Computed values

FeRh₅Ga₄ (No. 123)
functional: PBEsol
lowest zone-center optical phonon frequency (negative if imaginary): 59.89 cm-1

Ca₂Cu₃ZnGe₄ (No. 115), neutral Ge-site vacancy (site 3 of 3), 30-atom supercell
functional: r2SCAN
electronic density of states near the Fermi level (within about 0.4 eV): 0.371 states/eV per atom

1T-niobium(IV) selenide (No. 164)
functional: r²SCAN+rVV10
cell length a: 3.488 angstrom
unit-cell parameter c: 6.271 angstrom
experimental value: a = 3.53, c = 6.29 Å (CdI2 type, listed with 1050 C)

RbH2OF (Pnma), (010) surface, 6.2 Å film
functional: PBEsol
separation of the film's two opposite outermost atomic planes: 4.619 angstrom
smallest interatomic separation: 0.997 angstrom

ordered Cd₀.₅Hg₀.₅Te (No. 156), (11-20) surface plane, t_film = 9.2 Å
functional: PBEsol
theoretical bandgap energy: 1.18 eV

Pt₃Ag₂ (No. 166), (0001) surface plane, t_film = 11.7 Å
functional: PBEsol
surface energy: 1.43 J m-2

MnAu₃ (No. 194), (0001) surface plane, t_film = 11.7 Å
functional: PBEsol
remark: not the ground state
electronic density of states near the Fermi level (within about 0.2 eV): 0.418 states/eV per atom
max. atomic spin moment m_s: 4.250 μB

Ba2Te2Se3S (Amm2)
functional: r2SCAN
mass per unit volume: 5.343 g/cm^3
mean nearest-neighbor separation: 2.897 angstrom
mean separation ⟨d⟩ between selenium and its 2 closest neighbors: 2.784 angstrom
mean separation ⟨d⟩ between sulfur and its 2 closest neighbors: 2.671 angstrom

MgLa2Ni4Ge3 (P-4m2), neutral Ge interstitial, 30-atom cell
functional: r²SCAN+SOC
remark: doubtful: a label or description may not fit the structure that was computed
electronic density of states near the Fermi level (within about 0.4 eV): 0.595 states/eV per atom

Tl₄InBr₅ (No. 87), (100) surface plane, t_film = 10.3 Å
functional: HSE12s+SOC
ionization potential (IP): 5.69 eV

AlVO₃ (No. 12)
functional: SevenNet-0 (machine-learned potential)
bulk modulus K: 163 GPa

ordered Si₀.₅Sn₀.₃₇₅Ge₀.₁₂₅ (No. 215), Ga incorporated on the Si sublattice, 6.25% Ga doping
functional: r2SCAN
electronic density of states near the Fermi level (within about 0.4 eV): 0.157 states/eV per atom